Task: estimate the PBEsol result for RuCrAs$_{2}$ [#26].
Answer: ΔE$_{f}$ -0.23 eV/atom

Task: estimate the RPA@r2SCAN result for CaCu$_{2}$Ga [#166].
Answer: ΔE$_{f}$ -0.24 eV/atom

Task: estimate the SG4 result for BaCuZn$_{3}$ [#221].
Answer: ΔE$_{f}$ -0.03 eV/atom

Task: estimate the PBEsol result for PtTi$_{4}$Al$_{5}$ [#83].
Answer: ΔE$_{f}$ -0.48 eV/atom

Q: What does r2SCAN give for Ir7Ge3Si [P-6m2]?
A: The ΔE$_{f}$ is -0.05 eV/atom.

Q: What does PET-OMat-S (machine-learned potential) give for ScAuSe$_{2}$ [#166]?
A: The ΔE$_{f}$ is -0.83 eV/atom.

Q: What does PBEsol give for PtAu$_{5}$ [#12]?
A: The ΔE$_{f}$ is 0.01 eV/atom.

Q: What does PBEsol give for CdSbSe$_{2}$Cl [#12]?
A: The ΔE$_{f}$ is -0.56 eV/atom.

Q: What does LAK give for Rh$_{3}$Zn$_{2}$Sb [#164] (remark: doubtful: it includes the strain energy of another functional's geometry)?
A: The ΔE$_{f}$ is -0.45 eV/atom.

Task: estimate the SCAN+rVV10 result for CTe$_{2}$ [#136].
Answer: ΔE$_{f}$ 1.23 eV/atom

Q: What does PBEsol give for Au$_{3}$VSSe$_{3}$ [#160]?
A: The ΔE$_{f}$ is -0.24 eV/atom.

Task: estimate the vdW-DF-C09 result for La$_{2}$GaAl$_{4}$Si [#38] (remark: doubtful: it includes the strain energy of another functional's geometry).
Answer: ΔE$_{f}$ -0.51 eV/atom

Q: What does PBEsol give for NiSeS [P213]?
A: The ΔE$_{f}$ is -0.33 eV/atom.

Q: What does vdW-DF give for AuLi2S2 [I4/mmm]?
A: The ΔE$_{f}$ is -0.90 eV/atom.

Task: estimate the PBEsol result for Pd$_{4}$In$_{3}$Sn$_{3}$ [#6].
Answer: ΔE$_{f}$ -0.44 eV/atom

Task: estimate the r2SCAN result for Zr6B3N2 [C2/m].
Answer: ΔE$_{f}$ -1.09 eV/atom

Task: estimate the vdW-DF-cx result for Ca$_{3}$MgGe$_{6}$ [#6] (remark: doubtful: it includes the strain energy of another functional's geometry).
Answer: ΔE$_{f}$ -0.27 eV/atom

Q: What does PBEsol give for W2CoPt2Si4 [P3m1]?
A: The ΔE$_{f}$ is -0.05 eV/atom.

Task: estimate the r2SCAN result for Ti$_{6}$W$_{5}$Al [#71].
Answer: ΔE$_{f}$ -0.02 eV/atom

Q: What does LDA give for Pb$_{3}$S$_{2}$Te [#164] (P3m1 order with 17% unlike pairs) (remark: doubtful: it includes the strain energy of another functional's geometry)?
A: The ΔE$_{f}$ is -0.49 eV/atom.

Task: estimate the rVV10 result for VSTe [#10].
Answer: ΔE$_{f}$ -0.62 eV/atom

Task: estimate the HSE06 result for WTa5Ti2 [P-4m2].
Answer: ΔE$_{f}$ 0.01 eV/atom

Task: estimate the r2SCAN result for Ge$_{6}$SSe$_{2}$Te$_{3}$ [#12].
Answer: ΔE$_{f}$ -0.05 eV/atom

Q: What does BLYP give for Sc$_{2}$SbO$_{2}$ [#139] (remark: doubtful: it includes the strain energy of another functional's geometry)?
A: The ΔE$_{f}$ is -2.68 eV/atom.